formula; space group; case; theory; remark; result
Zn2NiO3; P-3m1; -; GW (G0W0@HSE06); -; calculated electronic band gap 3.20 eV
WCo2Ni; P4/mmm; -1.2% [001] uniaxial strain; r2SCAN+rVV10; -; mean carrier speed at the Fermi energy 2.405 10⁵ m/s
Ta5Mn4Ni; P4/mmm; (001) biaxial strain, ε = +3%; r2SCAN; doubtful; DOS within ~0.2 eV of E_F 0.569 states/eV per atom
Ti3Sn; Pm-3m; +2.4% biaxial strain in the (110) plane; MS-B86bl; -; "DOS within ~0.2 eV of E_F 1.350 states/eV per atom; mean carrier speed at the Fermi energy 1.775 10⁵ m/s; strain energy per atom 14.03 meV/atom; average of the two in-plane principal stresses (tension taken as positive) 5.381 GPa"